DFT results

Q: What does r2SCAN give for Sc3AlSi2 [#71]?
A: The volumetric mass density is 3.22 g/cm^3, the E_compound − E_competing phases is 40 meV/atom, the cohesive energy of the solid is 4.89 eV atom⁻¹ and the N(EF) is 0.56 per eV per atom.

Q: What does r2SCAN+rVV10 give for ScTiN2 [#166]?
A: The magnetization M is 0.00 μ_B/atom.